First-principles data

According to ωB97M-V//r2SCAN+rVV10, the ligand transfer F* + Sn(acac)2 → acac* + SnF(acac), which hands acac to a top Al atom (originally bonded to 4 F and 2 O) on non-crystalline AlOF (periodic surface cell, 1.39 nm² in area) (remark: r2SCAN+rVV10 missed its lab check on barriers; a lower path may exist; crowded by its periodic images; one site of one small amorphous model; the saddle covers only part of the step; the saddle may be that of another motion; the starting site has a lower form) has an energy barrier from the adsorbed state of 2.15 eV, a transition-state energy relative to the separated reactants of 0.13 eV and a reverse barrier from an intermediate of 0.41 eV.

According to optB88-vdW//r2SCAN+rVV10, the reaction OctSH → C8H17S* + H* (by S-H scission, opening one of the surface's Si-O bonds; OctSH = 1-octanethiol) on amorphous SiO₂ surface bearing 4.1 OH groups per nm² (2.90 nm² of surface per supercell) (remark: r2SCAN+rVV10 missed its lab check on barriers; a lower path may exist; one patch of a glass that a learned potential made; the slab has a lower form) has a reaction barrier from the adsorbed state of 1.90 eV and a transition-state energy relative to the separated reactants of 0.58 eV.

According to rev-vdW-DF2//r2SCAN+rVV10, the etch step F2(g) → F (on a further Si and a further Si) + F (on its neighbour Si), with the surface's Si-Si parted (the first reaction of F2 near the Ge-Si dimer bond of (*Si)2(*SiF)GeF; Ge in place of the reacting Si atom) on Si(100)-(2×1) slab fully F-capped at the dimers, one F per dimer atom (periodic surface cell, 1.18 nm² in area) (remark: r2SCAN+rVV10 missed its lab check on barriers; another bond may react more easily) has an energy barrier from the adsorbed state of 0.01 eV, a transition-state energy relative to the separated reactants of -0.12 eV, a reverse barrier of 5.53 eV and a max_(i<j) (Ej − Ei) along the reaction path of 0.01 eV.

According to r2SCAN+rVV10, the reaction CH3* + H* → CH4(g) (recombinative desorption) at the two atoms of one dimer (Ge-CH3 and Ge-H) on Cl-terminated Si(001)-2×1 (except at the reaction site) (simulation box cross-sectional area: 2.36 nm2) (remark: this method missed its lab check on barriers) has an activation energy of 2.40 eV and a backward activation energy from the adsorbed product complex of 1.35 eV.

At the HSE06-D3(BJ)//r2SCAN+rVV10 level, the reaction AcOH → OAc* + H* (by O-H scission, opening one of the surface's Si-N bonds; AcOH = acetic acid) on NH₂/NH-terminated amorphous Si₃N₄ (4.3 NH₂/nm², 4.3 NH/nm²) (1.16 nm² of surface per supercell) (remark: r2SCAN+rVV10 missed its lab check on barriers; its edge-sharing tetrahedra may be unusually reactive; one patch of a glass that a learned potential made; the slab has a lower form) shows a reaction barrier from the adsorbed state of 0.55 eV and a transition-state energy relative to the separated reactants of -0.50 eV.

At the r2SCAN+rVV10 level, the reaction O-H* + HfCpCl3 → O-Hf(C5H5)Cl2* + HCl (HfCpCl3 = trichloro(cyclopentadienyl)hafnium) on TiN(111) covered by a complete O layer continuing the N sublattice, with H on one third of the O atoms (0.93 nm² of surface per supercell) (remark: this method missed its lab check on barriers; a lower path may exist; other bonds change too) shows a reaction barrier from the adsorbed state of 0.84 eV and a transition-state energy relative to the separated reactants of -0.09 eV.

At the r2SCAN+rVV10 level, the reaction O-H* + Al(OiPr)3 → O-Al(OiPr)2* + iPrOH (first ligand exchange) on hydroxylated α-Al₂O₃ substrate, (0001) face, bridging OH site density 15.3 nm⁻² (slab model with a 1.37 nm² lateral cell) (remark: this method missed its lab check on barriers) shows an energy barrier measured from the adsorbed state of 0.36 eV and a transition-state energy relative to the separated reactants of -2.66 eV.

According to r2SCAN+rVV10, the reaction GeH4(g) → GeH3* + H* (dissociative adsorption; GeH3 goes to the Al rest atom and H to the Al adatom) at an adatom and the nearest rest atom (bare Al and bare Al) on clean AlN(0001)-(2×2) surface with Al adatoms (slab model with a 1.00 nm² lateral cell) (remark: this method missed its lab check on barriers; one fragment hasn't reached its own site) has an energy barrier measured from the adsorbed state of 0.23 eV, a transition-state energy relative to the separated reactants of -0.29 eV and a ΔE‡_overall, largest rise from any state to a subsequent one of 0.23 eV.

According to r2SCAN+rVV10, the reaction Ru(dmbd)(CO)3 → Ru(dmbd)(CO)2* + CO* (Ru(dmbd)(CO)3 = tricarbonyl(2,3-dimethylbutadiene)ruthenium) on bare Co(0001) surface (0.84 nm² of surface per supercell) (remark: this method missed its lab check on barriers) has a reaction barrier from the adsorbed state of 0.09 eV and a transition-state energy relative to the separated reactants of -2.72 eV.

According to r2SCAN+rVV10, the reaction HfCl4 → HfCl3* + Cl* (dissociative adsorption) on bare W(110) (1.13 nm² cell) (remark: this method missed its lab check on barriers; a lower path may exist) has an energy barrier measured from the adsorbed state of 0.08 eV, a transition-state energy relative to the separated reactants of -3.02 eV, a reverse barrier of 0.01 eV and a ΔE‡_overall, largest rise from any state to a subsequent one of 0.08 eV.

According to optB88-vdW//r2SCAN+rVV10, the reaction C4H10O3P* → C4H10O2P* + O* at a full inhibitor layer of butylphosphonic acid (bound by BuPO3H2 → PC4H10O3* + H*; 3.8 per nm²) on bare (001) face of TiSi₂ in the C54 structure (Strukturbericht notation) (1.57 nm² of surface per supercell) (remark: r2SCAN+rVV10 missed its lab check on layers' densities and losses; a higher saddle may lie on the way; the slab has a lower form) has an activation barrier of 1.61 eV.

According to ωB97M-V//r2SCAN+rVV10, the reaction NH3(g) + CH3* → NH2* + CH4(g) (exchange with a surface group; the molecule's H atom bonds to the surface group's C atom, and the rest of the molecule stays on the surface) at a surface Ga atom on otherwise hydrogen-terminated GaN(0001) surface with one substitutional silicon atom on the nearest same-sublattice top-layer site not bonded to the reaction site (θ(H) = 3/4, H adsorbed on a neighbouring Ga atom, in-plane cell area 1.05 nm²) (remark: not checked against measurements) has an energy barrier measured from the adsorbed state of 1.66 eV, a transition-state energy relative to the separated reactants of -0.31 eV and a backward barrier from the adsorbed products of 0.35 eV.

At the r2SCAN+rVV10 level, the reaction MoO2Cl2 → MoO2Cl* + Cl* (dissociative adsorption) on unpassivated a-HfO₂ surface (simulation box cross-sectional area: 1.19 nm2) (remark: this method missed its lab check on barriers; a lower path may exist; no saddle was found; one patch of a glass that a learned potential made) shows an activation barrier (from the start of the path) of 0.00 eV.

According to optB88-vdW//r2SCAN+rVV10, the reaction Mo(MeCp)(CO)2(NO) → Mo(MeCp)(CO)2* + NO* (Mo(MeCp)(CO)2(NO) = dicarbonyl(methylcyclopentadienyl)(nitrosyl)molybdenum) on bare Pt(111) surface (1.07 nm² of surface per supercell) (remark: r2SCAN+rVV10 missed its lab check on barriers; its electronic state is in doubt) has a reaction barrier from the adsorbed state of 0.12 eV and a transition-state energy relative to the separated reactants of -2.62 eV.

At the rev-vdW-DF2//r2SCAN+rVV10 level, the reaction SiH2Cl2(g) → SiHCl2* + H* (dissociative adsorption) at the two atoms of one dimer (bare Si and bare Si) on clean Si0.25Ge0.75(001)-2×1 (2.51 nm² cell) (remark: r2SCAN+rVV10 missed its lab check on barriers; one random arrangement of the alloy) shows an energy barrier measured from the adsorbed state of 0.23 eV, a transition-state energy relative to the separated reactants of -0.12 eV, a reverse barrier of 1.96 eV and a ΔE‡_overall, largest rise from any state to a subsequent one of 0.23 eV.

At the optB88-vdW//r2SCAN+rVV10 level, the reaction OH* + BuPO3H2 → O2P(OH)Bu* + H2O (BuPO3H2 = butylphosphonic acid) on amorphous Ta₂O₅ surface bearing 4.7 OH groups per nm² (1.27 nm² of surface per supercell) (remark: r2SCAN+rVV10 missed its lab check on barriers; a higher saddle may lie on the way; a lower path may exist; one patch of a glass that a learned potential made; the slab has a lower form) shows a reaction barrier from the adsorbed state of 0.11 eV and a transition-state energy relative to the separated reactants of -2.14 eV.